Calculated properties

Crystal & System & Method & Remark & Result \\
\hline
isolated Ru adatom on Ru(0001) with in-surface Al at a concentration of 1/4 ML & - & transition-state theory on r²SCAN+rVV10 with PBEsol's prefactor & not checked against measurements; functionals disagree on its spin; the slab's magnetism may be an artefact; the added element's arrangement is assumed & Γ_hop per path in the easiest direction at 25 °C 240 s⁻¹; Γ_hop per path in the easiest direction at 100 °C 26000 s⁻¹; Γ_hop per path in the easiest direction at 250 °C 5.5e+06 s⁻¹; Γ_hop per path in the easiest direction at 400 °C 1.1e+08 s⁻¹ \\
atomic O adsorbed on fluorinated rutile SnO2(110), with 4.7 terminal F and 4.7 bridging F per nm² & coverage 0.78 per nm² & r²SCAN+rVV10 & - & Bader charge on the adsorbate (net, positive for electron loss) -0.53 e; vacuum level shift upon adsorption 0.00 eV; absolute Hirshfeld spin moment of the adsorbate 0.00 Bohr magnetons \\